Computed values

| Formula | Symmetry | Functional | Formation energy [eV/atom] |
|---|---|---|---|
| CsScCrCl$_{6}$ | C2 | r²SCAN+U+rVV10 | -2.0 |
| Mg$_{4}$Pt$_{4}$Si$_{3}$ | C2/c | DFT (r2SCAN) | -0.8 |
| VMnCoPt | Pmmm | DFT (r2SCAN) | -0.4 |
| C$_{11}$H$_{17}$NO$_{4}$ | Cc | r²SCAN+rVV10 | -0.3 |
| KHgPdF$_{6}$ | C2 | DFT (r2SCAN) | -1.9 |
| Li$_{6}$MnFe$_{2}$O$_{6}$ | C2/m | r²SCAN+U | -1.9 |
| Cu$_{2}$AgZn$_{6}$ | C2/m | DFT (r2SCAN) | 0.0 |
| TeSe$_{2}$ | P1 | r²SCAN+rVV10 | 0.0 |
| triclinic CeSe4Cl6 | P-1, #2 | r²SCAN+rVV10 | -1.2 |
| SrCdAsI | R$\bar{3}$m | r²SCAN+rVV10 | -1.2 |
| LaSiBi | Cmcm | r²SCAN+rVV10 | -0.7 |
| RbNaTeCl$_{6}$ | P312 | r²SCAN+rVV10 | -1.4 |
| CaBeO$_{2}$ | P3$_{1}$21 | DFT (r2SCAN) | -3.1 |
| Nb$_{14}$RhSn | Cmmm | DFT (r2SCAN) | -0.1 |
| Sr2EuMoO6 | C2/m | DFT (r2SCAN) | -2.9 |
| Eu$_{2}$YbSbO$_{6}$ | P2$_{1}$/c | DFT (r2SCAN) | -2.9 |
| Na$_{2}$CaUCl$_{8}$ | P2/m | r²SCAN+U | -2.2 |
| PmN | Fm-3m | DFT (r2SCAN) | -1.7 |
| RhPSe | P2$_{1}$/c | DFT (r2SCAN) | -0.7 |
| La10Si3Sb3 | P-62m | DFT (r2SCAN) | -0.9 |
| CuAu$_{6}$ | P4/mmm | DFT (r2SCAN) | 0.0 |
| C$_{12}$H$_{13}$N$_{7}$O$_{3}$ | P$\bar{1}$ | r²SCAN+rVV10 | -0.2 |
| BaCaCuO3 | C2/m | DFT (r2SCAN) | -2.3 |
| Nb$_{4}$C$_{2}$SbAs | P$\bar{6}$m2 | DFT (r2SCAN) | -0.6 |
| EuMgCdTl | F-43m | DFT (r2SCAN) | -0.4 |
| La$_{2}$RuAg | Amm2 | DFT (r2SCAN) | -0.3 |
| GaP$_{3}$O$_{9}$ | Cc | DFT (r2SCAN) | -2.3 |
| Mg$_{3}$Pd$_{2}$CuIn$_{3}$ | P$\bar{6}$2m | DFT (r2SCAN) | -0.4 |
| HfMnRh$_{4}$Zn$_{2}$ | P4/mmm | DFT (r2SCAN) | -0.7 |
| Ca3AgAu2 | P4/mmm | DFT (r2SCAN) | -0.6 |
| Ti$_{2}$Co$_{3}$Ge$_{2}$ | R3m | DFT (r2SCAN) | -0.5 |
| Mg$_{2}$PdGa$_{3}$ | P6$_{3}$/mmc | DFT (r2SCAN) | -0.4 |